Simulation summary

WC gives KAu4Sn2 (I4/mcm) a density of states N(E) averaged over approximately EF ± 0.4 eV of 0.337 states/eV per atom.
DFT-PBEsol gives In3Pd2 (No. 164) (remark: doubtful) a density of states N(E) averaged over approximately EF ± 0.4 eV of 0.343 states/eV per atom.